DFT results

LDA gives wz-AlN with a cation-site La concentration of 8.33% ((0001) thin film under -3% biaxial strain, one quasirandom Al44La4N48 supercell) (remark: the same calculation in r2SCAN+rVV10 missed its lab check) a piezoelectric coupling coefficient kt^2 of 3.3 %.
r2SCAN gives interstitial Rh in amorphous TaB2 (initially placed in the largest voids and relaxed, averaged over sites) (remark: a learned potential made the glass) a Rh Bader charge at the local minimum of -0.52 e, a Bader atomic volume of Rh in the relaxed resting position of 14.2 Å3, a magnetic moment of Rh at its equilibrium site of 0.0 μ_B and a first-neighbour distance of the Rh atom at its local energy minimum of 2.08 Å.